Formula, Space group, Theory, Result
monoclinic KCo(HCO2)3, C2/c, r2SCAN+U, energy above hull 117 meV/atom; density 2.36 g/cm³
orthorhombic InCaP, Pnma, r2SCAN+rVV10, energy above hull 95 meV/atom; cohesive energy 3.63 eV/atom; density 4.07 g/cm³